Relaxed structures from a DFT study of these cases:
- an O vacancy with added H near the interface of Si4O5N2 on Si(001)
- an O vacancy near the interface of Si4O5N2 on Si(001)

They can include metastable forms and reference structures, such as a clean host or a free molecule. Learned potentials proposed many of the starting structures, and made any amorphous part.

A periodic cell (H7N22O53Si154, charge +1), relaxed in r2SCAN:
236
Lattice="11.5491 0 0 0 11.5491 0 -0.5436 -0.5228 28.8671" pbc="T T T"
O 10.938 7.279 0.172
O 0.402 11.389 0.288
O 3.312 11.481 0.306
Si 10.304 11.427 0.498
Si 9.303 3.83 0.574
Si 4.955 11.3 0.63
Si 2.093 3.598 0.73
Si 4.685 7.394 0.752
Si 5.27 3.402 0.865
Si 9.494 7.452 1.015
Si 2.343 7.587 1.005
Si 1.847 11.394 1.109
Si 9.564 1.79 1.82
O 5.703 8.143 1.792
Si 5.432 5.451 1.923
Si 1.781 5.577 2.043
Si 9.566 9.591 1.955
Si 5.518 1.536 2.136
Si 9.357 5.516 2.221
Si 1.817 1.839 2.276
Si 1.848 9.441 2.34
Si 5.552 9.712 2.293
Si 7.604 1.744 3.285
Si 11.333 1.866 3.439
Si 7.355 5.624 3.387
Si 11.375 5.555 3.433
Si 7.635 9.689 3.395
Si 3.658 5.565 3.487
Si 11.364 9.466 3.491
Si 3.713 1.746 3.631
Si 3.701 9.563 3.723
Si 7.489 3.683 4.729
Si 7.491 7.63 4.686
Si 7.597 -0.045 4.835
Si 11.361 7.511 4.798
Si 11.374 11.445 4.786
Si 3.711 3.703 4.914
Si 11.376 3.713 4.875
Si 3.702 7.516 4.866
Si 3.66 11.451 5.035
Si 9.406 7.543 6.12
Si 1.685 -0.104 6.245
Si 5.665 -0.111 6.224
Si 9.491 -0.093 6.2
Si 1.753 3.698 6.236
Si 5.649 3.688 6.221
Si 9.407 3.725 6.165
Si 1.737 7.536 6.178
Si 5.643 7.568 6.179
Si 9.421 5.65 7.54
Si 1.717 9.482 7.526
Si 9.444 9.486 7.505
Si 1.734 1.791 7.607
Si 5.628 1.779 7.595
Si 9.458 1.811 7.57
Si 1.749 5.64 7.58
Si 5.652 5.642 7.554
Si 5.619 9.492 7.55
Si 3.683 1.764 8.923
Si 7.54 1.77 8.944
Si 3.701 5.645 8.918
Si 11.357 5.645 8.926
Si 3.651 9.504 8.869
Si 7.54 9.498 8.908
Si 11.362 9.493 8.895
Si 11.371 1.796 8.953
Si 7.537 5.645 8.95
Si -0.172 -0.15 10.303
Si 3.661 -0.159 10.282
Si 7.526 -0.151 10.319
Si -0.17 3.709 10.294
Si 3.688 3.689 10.262
Si 7.525 3.693 10.275
Si -0.169 7.599 10.271
Si 3.663 7.607 10.256
Si 7.533 7.595 10.283
Si 1.774 3.67 11.637
Si 5.601 3.696 11.63
Si 9.44 3.654 11.617
Si 9.467 7.618 11.628
Si 5.585 7.671 11.612
Si 1.764 -0.161 11.684
Si 5.566 -0.152 11.661
Si 9.46 -0.146 11.679
Si 1.75 7.57 11.656
Si 9.483 5.624 12.842
Si 5.538 5.705 12.85
Si 5.564 1.767 13.016
Si 1.757 5.598 12.964
Si 1.747 1.764 13.059
Si 9.445 1.769 13.054
Si 1.804 9.473 13.08
Si 5.616 9.533 13.113
Si 9.451 9.505 13.075
Si 7.518 5.784 14.043
Si -0.213 5.447 14.25
Si 3.695 5.681 14.312
Si -0.183 1.716 14.441
Si 7.481 1.731 14.381
Si 3.675 1.82 14.438
Si -0.151 9.429 14.401
Si 3.713 9.468 14.529
Si 7.558 9.633 14.515
Si 7.329 3.866 15.285
Si -0.126 7.372 15.53
Si 7.527 7.557 15.592
Si -0.185 -0.229 15.813
Si 3.735 -0.094 15.82
Si -0.262 3.62 15.836
Si 3.612 3.815 15.75
Si 3.731 7.482 15.876
Si 7.622 -0.008 16.058
Si 9.068 3.862 16.748
Si 5.625 4.45 16.803
Si 9.484 7.089 16.776
Si 5.776 6.804 16.95
Si 1.682 6.887 16.932
Si 1.746 0.179 17.03
H 1.729 1.678 17.05
Si 1.703 4.378 17.069
Si 5.581 -0.04 17.314
N 9.282 5.432 17.412
Si 9.678 -0.036 17.482
O 8.307 2.762 17.781
O 1.363 7.848 18.235
O 5.363 10.114 18.217
N 5.653 1.347 18.433
O 6.046 3.957 18.351
N 9.766 7.635 18.418
O 10.241 1.116 18.544
O 6.272 6.979 18.511
O 9.464 10.238 18.467
Si 6.906 2.601 18.609
O 1.979 3.716 18.556
Si 9.694 6.007 18.947
Si 1.842 -0.053 19.366
Si 9.377 8.937 19.423
O 11.125 5.44 19.461
N 3.559 -0.102 19.623
O 3.411 8.668 19.568
Si 4.425 9.94 19.557
Si 1.803 8.375 19.692
Si 4.541 1.321 19.791
Si 7.127 7.06 19.887
Si 10.868 1.322 20.045
N 1.045 1.489 19.96
Si 1.92 3.041 20.033
N 7.792 8.66 20.023
O 7.41 2.315 20.114
N 8.476 5.921 20.126
N 1.182 9.991 20.066
N 3.484 2.527 20.577
O 1.35 7.102 20.685
O 7.56 -0.309 20.821
Si 0.44 5.701 20.814
O 10.361 9.024 20.767
O 5.405 9.704 20.823
O 10.608 -0.002 20.931
O 10.147 2.504 20.902
H 6.139 6.83 20.943
O 1.32 4.295 20.981
Si 7.01 9.739 21.076
Si 7.051 1.181 21.238
Si -0.112 10.188 21.184
N 5.369 1.156 21.348
Si 9.005 5.64 21.727
N 10.74 5.869 22.028
H 2.891 0.529 22.095
Si 3.881 1.609 22.067
O 8.621 4.155 22.238
Si 9.251 2.671 22.266
O 7.997 1.649 22.465
O 8.095 6.68 22.578
O 7.307 9.263 22.615
O 0.518 10.337 22.688
Si 7.23 7.811 23.326
O 5.642 7.414 23.397
O 10.177 2.449 23.568
O 3.964 2.021 23.655
H 1.244 4.709 23.71
Si 10.955 6.158 23.71
O 10.816 7.74 24.085
Si 0.995 10.868 24.163
H 7.029 4.441 24.333
N 0.852 5.436 24.294
O 2.512 -0.102 24.359
O 3.232 8.098 24.37
O 9.654 5.533 24.477
O 0.059 0.546 24.634
Si 4.707 7.508 24.71
Si 3.592 0.985 24.885
Si 10.482 1.657 24.935
N 7.842 7.745 24.933
N 7.111 4.956 25.2
N 0.886 9.485 25.164
Si 8.394 6.089 25.329
O 4.898 0.209 25.431
O 4.599 6.024 25.415
Si 10.911 8.749 25.357
O 9.791 9.909 25.442
O 9.197 0.915 25.592
Si 2.198 8.494 25.579
Si 1.321 5.54 25.942
N 5.38 8.585 25.867
O 11.004 2.758 25.994
N 7.27 10.533 26.042
O 3.039 1.907 26.121
Si 7.062 8.811 26.053
Si 5.744 5.16 26.197
O 1.79 7.054 26.206
Si 8.898 11.011 26.242
O 2.462 4.462 26.399
Si 5.908 -0.142 26.668
O 10.875 7.909 26.735
O 2.963 9.297 26.747
N 5.085 3.676 26.802
Si 3.415 3.278 26.898
N -0.005 5.244 27
N 8.863 6.144 26.961
Si 4.465 8.995 27.248
O 6.4 1.261 27.329
Si -0.404 3.61 27.345
Si 10.457 6.504 27.434
O 6.287 5.959 27.523
O 7.437 8.351 27.573
O 9.221 11.026 27.836
Si 6.084 2.74 27.927
N 5.103 10.47 27.912
Si 7.632 6.775 27.983
O 0.737 2.846 28.207
O 4.392 7.73 28.251
O 7.464 3.395 28.431
O 9.914 3.598 28.354
H 1.325 7.262 28.493
H 3.034 1.764 28.567
N 3.166 2.78 28.699

A periodic cell (H7N22O53Si154, charge +1), relaxed in r2SCAN:
236
Lattice="11.5491 0 0 0 11.5491 0 -0.5436 -0.5228 28.8671" pbc="T T T"
O 10.925 7.259 0.154
O 0.398 11.361 0.283
O 3.303 11.372 0.305
Si 10.305 11.408 0.503
Si 2.209 3.609 0.647
Si 9.361 3.796 0.613
Si 4.938 11.311 0.634
Si 5.238 3.514 0.828
Si 4.692 7.393 0.778
Si 9.497 7.425 1.022
Si 2.345 7.575 1.027
Si 1.847 11.369 1.107
Si 9.583 1.765 1.844
O 5.733 8.185 1.76
Si 1.774 5.544 2.024
Si 5.494 5.491 1.973
Si 9.561 9.574 1.958
Si 5.509 1.599 2.066
Si 1.853 1.852 2.207
Si 9.37 5.502 2.245
Si 5.562 9.737 2.301
Si 1.839 9.431 2.355
Si 7.59 1.759 3.265
Si 11.382 1.872 3.418
Si 11.397 5.559 3.441
Si 7.385 5.651 3.431
Si 7.638 9.698 3.409
Si 3.66 5.567 3.476
Si 11.36 9.46 3.501
Si 3.723 1.76 3.596
Si 3.705 9.562 3.723
Si 7.499 3.686 4.735
Si 7.51 7.652 4.716
Si 7.601 -0.023 4.829
Si 11.363 7.511 4.811
Si 11.39 11.455 4.776
Si 3.718 3.706 4.903
Si 11.39 3.71 4.871
Si 3.708 7.515 4.864
Si 3.676 -0.083 5.013
Si 9.419 7.556 6.142
Si 1.703 -0.096 6.233
Si 5.671 -0.102 6.219
Si 9.502 -0.075 6.19
Si 1.765 3.702 6.232
Si 5.652 3.691 6.219
Si 9.421 3.724 6.164
Si 1.746 7.542 6.181
Si 5.646 7.573 6.185
Si 9.428 5.651 7.544
Si 1.728 9.492 7.522
Si 5.623 9.501 7.55
Si 9.455 9.506 7.508
Si 1.742 1.795 7.603
Si 5.633 1.784 7.595
Si 9.466 1.817 7.574
Si 1.756 5.643 7.58
Si 5.656 5.645 7.555
Si 3.688 1.769 8.923
Si 7.545 1.774 8.944
Si 3.706 5.65 8.919
Si 11.364 5.649 8.928
Si 3.657 9.511 8.872
Si 7.546 9.508 8.907
Si 11.373 9.507 8.895
Si -0.168 1.801 8.954
Si 7.542 5.647 8.952
Si 3.664 -0.153 10.285
Si -0.165 -0.142 10.308
Si 7.529 -0.144 10.321
Si -0.164 3.713 10.296
Si 3.691 3.693 10.264
Si 7.529 3.697 10.278
Si -0.164 7.608 10.269
Si 3.668 7.613 10.257
Si 7.539 7.601 10.28
Si 1.778 3.674 11.64
Si 5.604 3.699 11.632
Si 9.445 3.657 11.619
Si 9.471 7.623 11.628
Si 5.59 7.676 11.612
Si 1.768 -0.154 11.689
Si 5.569 -0.146 11.663
Si 9.464 -0.14 11.681
Si 1.753 7.577 11.656
Si 9.486 5.629 12.842
Si 5.541 5.709 12.851
Si 5.564 1.771 13.02
Si 1.758 5.603 12.965
Si 1.749 1.77 13.064
Si 9.447 1.773 13.059
Si 1.806 9.479 13.083
Si 5.618 9.539 13.114
Si 9.453 9.51 13.077
Si 7.52 5.785 14.045
Si -0.211 5.449 14.254
Si 3.695 5.686 14.312
Si -0.181 1.72 14.447
Si 7.481 1.734 14.384
Si 3.676 1.824 14.444
Si -0.15 9.432 14.404
Si 3.714 9.473 14.531
Si 7.558 9.639 14.517
Si 7.327 3.867 15.289
Si -0.127 7.375 15.532
Si 7.525 7.561 15.591
Si -0.186 -0.226 15.819
Si 3.734 -0.089 15.827
Si -0.264 3.623 15.843
Si 3.61 3.82 15.753
Si 3.729 7.486 15.876
Si 7.617 -0.003 16.066
Si 9.062 3.862 16.753
Si 5.622 4.454 16.805
Si 9.48 7.092 16.773
Si 5.772 6.808 16.945
Si 1.681 6.889 16.935
Si 1.745 0.182 17.037
H 1.73 1.68 17.061
Si 1.703 4.379 17.077
Si 5.576 -0.034 17.326
N 9.274 5.436 17.41
Si 9.674 -0.033 17.484
O 8.3 2.768 17.796
O 1.362 7.854 18.238
O 5.355 10.121 18.232
O 6.037 3.962 18.356
N 9.759 7.637 18.419
O 10.235 1.119 18.549
N 5.644 1.35 18.453
O 6.263 6.986 18.51
O 9.46 10.242 18.473
Si 6.897 2.608 18.62
O 1.985 3.715 18.566
Si 9.686 6.009 18.943
Si 1.835 -0.051 19.373
Si 9.371 8.938 19.423
O 11.117 5.438 19.453
N 3.55 -0.099 19.645
O 3.404 8.672 19.583
Si 4.418 9.943 19.571
Si 1.795 8.378 19.696
Si 4.532 1.324 19.811
Si 7.118 7.064 19.883
Si 10.86 1.324 20.049
N 1.038 1.491 19.969
Si 1.914 3.042 20.042
N 7.785 8.663 20.025
O 7.394 2.324 20.129
N 8.464 5.921 20.121
N 1.173 9.993 20.074
N 3.475 2.529 20.602
O 1.34 7.102 20.686
O 7.551 -0.304 20.826
Si 0.431 5.702 20.806
O 10.35 9.025 20.771
O 5.4 9.705 20.837
O 10.599 0.001 20.936
O 10.137 2.504 20.909
H 6.133 6.834 20.942
O 1.31 4.298 20.985
Si 7.005 9.742 21.079
Si 7.04 1.184 21.248
Si -0.124 10.188 21.188
N 5.36 1.158 21.372
Si 8.994 5.636 21.718
N 10.725 5.87 22.013
H 2.878 0.536 22.126
Si 3.873 1.61 22.093
O 8.61 4.154 22.243
Si 9.241 2.669 22.272
O 7.985 1.65 22.477
O 8.083 6.67 22.582
O 7.309 9.264 22.619
O 0.497 10.336 22.697
Si 7.228 7.812 23.323
O 5.637 7.418 23.391
O 10.165 2.439 23.575
O 3.96 2.009 23.695
H 1.233 4.72 23.677
Si 10.95 6.166 23.689
O 10.796 7.75 24.052
H 6.981 4.584 24.212
Si 0.968 10.858 24.176
N 0.847 5.448 24.264
O 2.488 -0.12 24.373
O 3.212 8.095 24.358
O 9.661 5.535 24.472
O 0.036 0.536 24.655
Si 4.69 7.521 24.693
Si 3.559 0.959 24.916
Si 10.447 1.641 24.944
N 7.834 7.732 24.935
N 7.109 4.951 25.149
N 0.866 9.469 25.169
Si 8.402 6.083 25.319
Si 10.89 8.732 25.344
O 4.891 0.204 25.441
O 4.596 6.019 25.39
O 9.774 9.893 25.441
O 9.155 0.889 25.577
Si 2.181 8.48 25.578
H 5.296 2.998 25.778
Si 1.319 5.523 25.914
N 5.362 8.568 25.867
O 10.933 2.74 26.016
Si 5.761 5.189 26.148
Si 7.044 8.78 26.064
N 7.255 10.497 26.063
O 3.031 1.877 26.16
O 1.784 7.036 26.195
Si 8.882 10.989 26.249
O 2.478 4.433 26.289
N 5.125 3.555 26.624
Si 5.885 -0.189 26.683
O 10.842 7.867 26.703
O 2.952 9.277 26.743
Si 3.287 3.239 27
N -0.001 5.222 26.979
N 8.844 6.09 26.959
O 6.377 1.225 27.337
Si 4.444 8.963 27.261
Si -0.37 3.587 27.355
Si 10.447 6.466 27.422
O 6.269 5.847 27.54
O 7.39 8.276 27.576
O 9.213 11.013 27.839
N 5.09 10.433 27.92
Si 6.147 2.686 27.99
Si 7.618 6.709 28
O 0.853 2.841 28.105
O 4.382 7.675 28.232
O 7.566 3.307 28.39
O 10.027 3.585 28.459
H 1.339 7.262 28.51
N 3.235 3.141 28.713

A periodic cell (H7N22O53Si154, charge +1), relaxed in r2SCAN:
236
Lattice="11.5491 0 0 0 11.5491 0 -0.5436 -0.5228 28.8671" pbc="T T T"
O 10.944 7.272 0.158
O 0.397 11.363 0.282
O 3.305 11.372 0.306
Si 10.302 11.425 0.481
Si 2.187 3.567 0.626
Si 9.302 3.82 0.556
Si 4.94 11.341 0.594
Si 4.656 7.313 0.738
Si 5.202 3.432 0.767
Si 9.501 7.435 0.999
Si 2.321 7.548 1.024
Si 1.844 11.372 1.099
Si 9.571 1.788 1.808
O 5.747 8.186 1.795
Si 9.571 9.583 1.938
Si 5.464 5.388 1.956
Si 1.758 5.51 2.011
Si 5.486 1.587 2.089
Si 1.841 1.842 2.216
Si 9.368 5.506 2.216
Si 1.84 9.426 2.336
Si 5.558 9.858 2.333
H 6.235 7.633 2.443
Si 7.587 1.758 3.245
Si 11.361 1.87 3.403
Si 7.389 5.631 3.413
Si 11.385 5.555 3.43
Si 7.662 9.723 3.412
Si 3.639 5.56 3.468
Si 11.361 9.461 3.493
Si 3.702 1.744 3.609
Si 3.69 9.564 3.726
Si 7.486 3.672 4.736
Si 7.503 7.648 4.72
Si 7.596 -0.004 4.837
Si 11.364 7.507 4.794
Si 11.382 11.457 4.766
Si 3.708 3.699 4.902
Si 11.381 3.706 4.859
Si 3.705 7.507 4.86
Si 3.661 -0.087 5.03
Si 9.428 7.555 6.135
Si 1.685 -0.1 6.237
Si 5.663 -0.106 6.223
Si 9.501 -0.078 6.189
Si 1.753 3.7 6.227
Si 5.64 3.689 6.218
Si 9.416 3.723 6.157
Si 1.738 7.542 6.175
Si 5.638 7.57 6.188
Si 9.421 5.648 7.537
Si 1.719 9.489 7.522
Si 9.447 9.504 7.505
Si 1.736 1.795 7.601
Si 5.628 1.782 7.596
Si 9.461 1.816 7.57
Si 1.751 5.641 7.573
Si 5.652 5.64 7.556
Si 5.619 9.498 7.553
Si 3.682 1.768 8.922
Si 7.542 1.772 8.942
Si 3.7 5.648 8.917
Si 7.538 5.646 8.95
Si 11.36 5.65 8.921
Si 3.65 9.509 8.87
Si 7.542 9.504 8.908
Si 11.366 9.501 8.894
Si 11.376 1.801 8.952
Si 3.661 -0.154 10.283
Si -0.17 -0.144 10.304
Si 7.526 -0.146 10.32
Si -0.168 3.713 10.292
Si 3.688 3.692 10.262
Si 7.527 3.695 10.275
Si -0.169 7.604 10.268
Si 3.663 7.611 10.255
Si 7.536 7.597 10.281
Si 1.775 3.674 11.638
Si 5.601 3.698 11.63
Si 9.443 3.657 11.616
Si 9.468 7.621 11.628
Si 5.586 7.674 11.61
Si 1.765 -0.157 11.686
Si 5.567 -0.148 11.662
Si 9.461 -0.142 11.679
Si 1.75 7.574 11.654
Si 9.484 5.627 12.842
Si 5.539 5.708 12.849
Si 5.564 1.77 13.018
Si 1.757 5.602 12.964
Si 1.747 1.769 13.06
Si 9.447 1.772 13.055
Si 1.804 9.476 13.08
Si 5.617 9.536 13.113
Si 9.451 9.508 13.075
Si 7.519 5.786 14.043
Si -0.212 5.449 14.252
Si 3.695 5.685 14.311
Si -0.182 1.719 14.444
Si 7.482 1.734 14.382
Si 3.675 1.823 14.44
Si -0.151 9.431 14.401
Si 3.713 9.472 14.529
Si 7.557 9.637 14.516
Si 7.328 3.868 15.285
Si -0.127 7.374 15.531
Si 7.528 7.56 15.592
Si 3.611 3.819 15.75
Si -0.185 -0.228 15.814
Si 3.734 -0.091 15.822
Si -0.263 3.623 15.84
Si 3.731 7.485 15.876
Si 7.62 -0.005 16.061
Si 9.065 3.864 16.751
Si 5.624 4.454 16.803
Si 9.483 7.093 16.777
Si 5.776 6.808 16.948
Si 1.681 6.89 16.934
Si 1.746 0.178 17.034
H 1.728 1.677 17.049
Si 1.704 4.38 17.074
Si 5.578 -0.036 17.32
N 9.28 5.435 17.409
Si 9.678 -0.037 17.483
O 8.302 2.764 17.783
O 1.363 7.857 18.232
O 5.361 10.116 18.218
O 6.043 3.96 18.349
N 5.648 1.349 18.438
N 9.766 7.637 18.419
O 10.241 1.115 18.541
O 6.272 6.983 18.508
O 9.463 10.236 18.466
Si 6.901 2.604 18.613
O 1.986 3.713 18.556
Si 9.692 6.007 18.946
Si 1.841 -0.053 19.372
Si 9.379 8.938 19.427
O 11.125 5.439 19.451
N 3.558 -0.102 19.625
O 3.41 8.668 19.568
Si 4.425 9.94 19.56
Si 1.802 8.377 19.693
Si 4.537 1.322 19.802
Si 7.125 7.061 19.887
Si 10.867 1.322 20.044
N 1.044 1.488 19.958
Si 1.921 3.039 20.036
N 7.792 8.661 20.023
O 7.402 2.318 20.117
N 8.471 5.919 20.121
N 1.182 9.992 20.071
N 3.481 2.525 20.586
O 1.348 7.101 20.679
O 7.558 -0.306 20.818
Si 0.437 5.701 20.809
O 10.361 9.028 20.77
O 5.406 9.702 20.824
O 10.608 0 20.932
O 10.141 2.506 20.891
H 6.134 6.831 20.939
O 1.315 4.295 20.977
Si 7.011 9.741 21.078
Si 7.046 1.181 21.242
Si -0.111 10.19 21.194
N 5.366 1.154 21.355
Si 9.001 5.64 21.724
N 10.734 5.874 22.015
H 2.89 0.523 22.1
Si 3.878 1.606 22.084
O 8.621 4.154 22.234
Si 9.25 2.669 22.259
O 7.996 1.649 22.464
O 8.091 6.683 22.57
O 7.313 9.266 22.616
O 0.518 10.341 22.697
Si 7.231 7.813 23.326
O 5.642 7.427 23.398
O 10.185 2.435 23.551
O 3.958 2.02 23.667
H 1.214 4.685 23.697
Si 10.957 6.162 23.696
O 10.82 7.745 24.072
Si 1.002 10.87 24.176
H 7.052 4.411 24.323
N 0.852 5.437 24.268
O 2.512 -0.097 24.373
O 3.239 8.103 24.374
O 9.657 5.535 24.461
O 0.053 0.539 24.648
Si 4.708 7.499 24.713
Si 3.584 0.999 24.915
Si 10.47 1.649 24.927
N 7.843 7.738 24.932
N 7.116 4.949 25.177
N 0.894 9.479 25.171
Si 8.396 6.078 25.315
O 4.899 0.201 25.426
O 4.602 6.014 25.402
Si 10.917 8.742 25.352
O 9.794 9.898 25.438
O 9.178 0.9 25.565
Si 2.199 8.477 25.583
Si 1.334 5.512 25.916
N 5.381 8.557 25.891
O 10.951 2.762 25.986
N 7.267 10.513 26.038
Si 7.064 8.795 26.058
O 3.044 1.896 26.156
Si 5.742 5.127 26.171
O 1.789 7.033 26.192
Si 8.893 11.001 26.227
O 2.47 4.427 26.309
Si 5.909 -0.149 26.657
O 10.877 7.894 26.724
N 5.099 3.643 26.751
O 2.961 9.245 26.779
N 8.871 6.123 26.949
Si 3.397 3.273 26.961
N 0.01 5.228 26.99
O 6.422 1.238 27.331
Si -0.396 3.596 27.34
Si 4.47 8.98 27.266
Si 10.468 6.484 27.417
O 6.284 5.944 27.501
O 7.448 8.333 27.577
O 9.219 11.026 27.823
Si 6.086 2.73 27.887
N 5.106 10.462 27.909
Si 7.635 6.748 27.963
O 0.737 2.795 28.166
O 4.437 7.753 28.335
O 7.474 3.374 28.409
O 9.935 3.621 28.374
H 1.378 7.252 28.49
N 3.186 3.092 28.698

A periodic cell (H7N22O53Si154, charge +1), relaxed in r2SCAN:
236
Lattice="11.5491 0 0 0 11.5491 0 -0.5436 -0.5228 28.8671" pbc="T T T"
O 10.945 7.254 0.158
O 0.388 11.377 0.287
O 3.29 11.383 0.301
Si 10.295 11.431 0.499
Si 2.187 3.589 0.642
Si 9.296 3.826 0.562
Si 4.922 11.327 0.641
Si 5.194 3.469 0.803
Si 4.636 7.329 0.881
Si 9.517 7.438 1.026
Si 2.3 7.595 1.026
Si 1.836 11.391 1.108
O 5.719 8.204 1.718
Si 9.556 1.794 1.817
Si 5.47 5.422 2.002
Si 1.761 5.538 2.017
Si 9.557 9.591 1.953
Si 5.482 1.599 2.088
Si 1.839 1.861 2.227
Si 9.356 5.505 2.228
Si 5.546 9.746 2.298
Si 1.825 9.454 2.359
Si 7.575 1.762 3.258
Si 11.354 1.881 3.408
Si 11.381 5.568 3.434
Si 7.378 5.653 3.429
Si 7.628 9.699 3.402
Si 3.63 5.564 3.491
Si 11.345 9.469 3.506
Si 3.703 1.747 3.616
Si 3.694 9.559 3.726
Si 7.489 3.685 4.733
Si 7.496 7.654 4.713
Si 11.372 -0.083 4.774
Si 7.589 -0.021 4.823
Si 11.349 7.515 4.809
Si 3.702 3.698 4.913
Si 11.376 3.716 4.864
Si 3.693 7.514 4.871
Si 3.661 -0.092 5.027
Si 9.406 7.559 6.141
Si 1.683 -0.098 6.236
Si 5.663 -0.104 6.22
Si 9.487 -0.075 6.19
Si 1.747 3.702 6.235
Si 5.643 3.693 6.219
Si 9.41 3.727 6.162
Si 1.729 7.544 6.184
Si 5.635 7.574 6.187
Si 9.418 5.653 7.543
Si 1.712 9.493 7.526
Si 9.444 9.507 7.509
Si 1.73 1.795 7.605
Si 5.625 1.784 7.594
Si 9.456 1.819 7.572
Si 1.744 5.644 7.581
Si 5.648 5.646 7.557
Si 5.615 9.501 7.553
Si 3.68 1.77 8.922
Si 7.537 1.776 8.944
Si 11.354 5.65 8.928
Si 3.697 5.651 8.919
Si 3.647 9.513 8.871
Si 7.538 9.507 8.91
Si 11.36 9.505 8.898
Si 11.37 1.8 8.955
Si 7.533 5.648 8.953
Si 3.658 -0.152 10.284
Si -0.173 -0.142 10.309
Si 7.523 -0.143 10.322
Si -0.172 3.713 10.296
Si 3.685 3.694 10.263
Si 7.522 3.697 10.278
Si -0.173 7.607 10.271
Si 3.66 7.614 10.256
Si 7.532 7.601 10.283
Si 1.772 3.674 11.639
Si 5.598 3.699 11.632
Si 9.438 3.658 11.619
Si 9.464 7.622 11.63
Si 5.583 7.676 11.612
Si 1.763 -0.154 11.688
Si 5.563 -0.146 11.664
Si 9.457 -0.14 11.682
Si 1.747 7.576 11.657
Si 9.482 5.628 12.844
Si 5.537 5.71 12.851
Si 5.561 1.771 13.02
Si 1.754 5.603 12.965
Si 1.746 1.77 13.063
Si 9.444 1.774 13.059
Si 1.802 9.479 13.082
Si 5.614 9.538 13.114
Si 9.449 9.51 13.078
Si 7.516 5.786 14.046
Si -0.214 5.449 14.254
Si 3.692 5.685 14.312
Si -0.184 1.72 14.446
Si 7.479 1.734 14.384
Si 3.673 1.824 14.443
Si -0.153 9.432 14.403
Si 3.711 9.473 14.531
Si 7.555 9.638 14.518
Si 7.326 3.868 15.289
Si -0.127 7.375 15.532
Si 7.525 7.561 15.594
Si -0.185 -0.227 15.817
Si 3.734 -0.09 15.825
Si -0.264 3.623 15.843
Si 3.61 3.819 15.753
Si 3.729 7.486 15.876
Si 7.619 -0.004 16.065
Si 9.063 3.862 16.752
Si 5.622 4.454 16.805
Si 9.483 7.093 16.776
Si 5.773 6.808 16.948
Si 1.681 6.888 16.934
Si 1.746 0.18 17.035
H 1.728 1.678 17.058
Si 1.703 4.379 17.076
Si 5.578 -0.034 17.323
N 9.277 5.436 17.409
Si 9.678 -0.038 17.485
O 8.303 2.766 17.792
O 1.364 7.855 18.235
O 5.362 10.117 18.224
N 5.648 1.349 18.447
O 6.039 3.961 18.354
N 9.767 7.635 18.421
O 6.267 6.986 18.511
O 9.467 10.236 18.472
O 10.239 1.112 18.55
Si 6.899 2.607 18.618
O 1.987 3.714 18.563
Si 9.691 6.006 18.944
Si 1.842 -0.054 19.372
Si 9.382 8.936 19.428
O 11.123 5.435 19.453
N 3.557 -0.103 19.634
O 3.412 8.667 19.576
Si 4.425 9.94 19.564
Si 1.803 8.376 19.694
Si 4.537 1.321 19.808
Si 7.125 7.062 19.883
Si 10.869 1.319 20.049
N 1.045 1.487 19.964
Si 1.921 3.038 20.041
N 7.795 8.661 20.024
O 7.398 2.325 20.126
N 8.469 5.918 20.12
N 1.183 9.991 20.074
N 3.48 2.524 20.597
O 1.349 7.099 20.682
O 7.56 -0.302 20.819
Si 0.438 5.7 20.806
O 10.361 9.026 20.775
O 5.408 9.703 20.829
O 10.615 0 20.947
O 10.142 2.503 20.897
H 6.139 6.833 20.942
O 1.314 4.294 20.983
Si 7.013 9.744 21.073
Si 7.044 1.184 21.245
Si -0.108 10.186 21.196
N 5.365 1.151 21.365
Si 9.001 5.637 21.719
N 10.732 5.877 22.012
H 2.886 0.521 22.112
Si 3.877 1.601 22.091
O 8.623 4.153 22.241
Si 9.251 2.666 22.261
O 7.994 1.65 22.47
O 8.091 6.677 22.575
O 7.317 9.269 22.615
O 0.525 10.325 22.703
Si 7.23 7.814 23.312
O 5.636 7.437 23.381
O 10.18 2.436 23.559
O 3.962 2.011 23.679
H 1.2 4.673 23.682
Si 10.959 6.164 23.689
O 10.819 7.745 24.075
Si 1.002 10.863 24.178
N 0.849 5.428 24.257
O 2.511 -0.104 24.391
H 7.137 4.328 24.356
O 3.231 8.116 24.385
O 9.661 5.535 24.461
O 0.046 0.528 24.642
Si 4.703 7.507 24.691
Si 3.582 0.996 24.93
Si 10.47 1.643 24.929
N 7.829 7.735 24.927
N 7.13 4.94 25.162
N 0.889 9.477 25.186
Si 8.401 6.085 25.304
O 4.608 6.016 25.379
Si 10.91 8.739 25.358
O 4.89 0.191 25.454
O 9.781 9.889 25.451
O 9.177 0.897 25.57
Si 2.18 8.461 25.594
Si 1.326 5.492 25.907
N 5.378 8.563 25.875
O 10.963 2.747 25.991
Si 7.067 8.808 26.047
N 7.261 10.522 26.049
Si 5.738 5.091 26.11
O 3.047 1.895 26.17
O 1.778 7.013 26.181
Si 8.892 11.004 26.243
O 2.475 4.422 26.296
Si 5.902 -0.149 26.686
O 10.871 7.88 26.724
N 5.101 3.648 26.756
O 2.935 9.194 26.828
N 8.87 6.119 26.941
Si 3.391 3.274 26.978
N 0.006 5.213 26.983
Si 4.465 8.998 27.235
Si -0.396 3.58 27.348
O 6.396 1.235 27.372
O 6.256 6.027 27.436
Si 10.475 6.468 27.421
O 7.438 8.337 27.569
H 5.252 6.897 27.772
O 9.211 11.026 27.835
Si 6.074 2.74 27.923
N 5.098 10.431 27.93
Si 7.684 6.768 27.972
O 0.741 2.798 28.176
O 4.486 7.531 28.159
O 7.468 3.405 28.399
O 9.925 3.612 28.367
H 1.371 7.274 28.485
N 3.186 3.116 28.708
